First-principles data

TaW2S4Se2 (space group Cm), sheet, 2 layers by rVV10 → DOS near EF (about ±0.2 eV) 0.376 states/eV per atom